Calculations on CF₃COOH on a clean silicon (100) surface, p(2×2) reconstruction with asymmetric (buckled) dimers (coverage 0.85 per nm², reacted: split into C2O2F3 (on Si) and H (on Si), 1 O-H bond opened) with RPBE-D3//r²SCAN+rVV10 (remark: the same calculation in r2SCAN+rVV10 missed its lab check; other products may be lower) yield an adsorption energy with surface reaction, referenced to the gas-phase molecule (exothermic negative) of -1.96 eV. Calculations on atomic F adsorbed on amorphous SiO2 with 4.1 Si-CH3 per nm² (coverage 0.69 per nm², reacted: on 1 Si, CH3 came loose from the slab, and in the surface 1 Si-C bond opened) with rev-vdW-DF2//r²SCAN+rVV10 (remark: not checked against measurements; one small patch, and a learned potential made the glass; other products may be lower) yield an adsorption energy with surface reaction, referenced to the gas-phase molecule (exothermic negative) of -3.23 eV.